Calculated properties

CoF3 (space group C2/m); r²SCAN+U+rVV10; hole mass (along b) 12 m_e; hole mass (at 4° from c) 14 m_e; hole mass (at 4° from the normal to the bc plane) 32 m_e
Mn2P2O7 (space group P21/c); r²SCAN+U; hole mass (along b) 2.6 m_e; hole mass (along c) 6.9 m_e
sodium osmium oxide (Na4OsO5) (space group I4); r²SCAN; hole mass (in the ab plane) 3.7 m_e; hole mass (along c) 15 m_e
Cs2GeOSeS (space group C2/m); r²SCAN+rVV10; hole mass (along b) 0.73 m_e; hole mass (at 20° from the normal to the ab plane) 4.3 m_e; hole mass (along [10−1]) 7.9 m_e